With r²SCAN, we obtain for the (111) facet of D03 Ta3W a work function of 3.91 eV.
Calculations on the (0001) facet of Mn2AsTe [#187] with r²SCAN yield a work function of 4.99 eV.
With r²SCAN, we obtain for the (01-11) facet of ZrMnBe2B2 [#164] a work function of 3.95 eV.
Calculations on the (10-11) facet of HfTa2Co9 [#164] with r²SCAN yield a work function of 4.38 eV.
With r²SCAN, we obtain for the (111) surface of NaBa2IrO6 [Fm-3m] a work function of 3.33 eV.
Calculations on the (101) facet of MoMnC [#10] with r²SCAN yield a work function of 3.97 eV.
Calculations on the (112) facet of Hf2TaFe8Al [#115] with r²SCAN yield a work function of 4.01 eV.
Calculations on the (001) facet of tungsten disulfide [#62] with r²SCAN yield a work function of 5.96 eV. Experimentally, WS2 (phase not stated) has a work function of 4.54 eV (effective work function of 2D material layer, surface not stated clean, KPFM).
Calculations on the (011) surface of YAlB4 [Pbam] with r²SCAN yield a work function of 3.74 eV.
With r²SCAN, we obtain for the (11-22) surface of Th2MnAl3 [P63/mmc] a work function of 3.58 eV.
Calculations on the (10-13) facet of WRe2C2 [#194] with r²SCAN yield a work function of 4.78 eV.
Calculations on the (101) facet of Cs2SrAu2Bi2 [#141] with r2SCAN+rVV10 yield a work function of 2.40 eV.